Simulation summary

a-HfO$_{2}$-coated a-InGaZnO$_{4}$, O vacancy (charge 0; 6.3 Å into the amorphous InGaZnO4 from the interface; nearest its centre are Ga at 1.5 Å, In at 1.9 Å and O at 2.6 Å) in a stack | PBEsol on HSE06 geometries (remark: atoms' shifts narrowly missed their lab check; one small model of the interface; includes a wider rearrangement of the stack) | defect-induced initial-state ΔE$_{B}$(O 1s) for one atom at a distance of 3.3 Å from the defect center -0.08 eV | defect-induced initial-state ΔE$_{B}$(Zn 2p) for one atom at a distance of 3.3 Å from the defect center -0.15 eV | defect-induced initial-state ΔE$_{B}$(Zn 2p) for one atom at a distance of 3.4 Å from the defect center -0.15 eV | defect-induced initial-state ΔE$_{B}$(O 1s) for one atom at a distance of 3.5 Å from the defect center -0.18 eV | defect-induced initial-state ΔE$_{B}$(Zn 2p) for one atom at a distance of 3.5 Å from the defect center -0.14 eV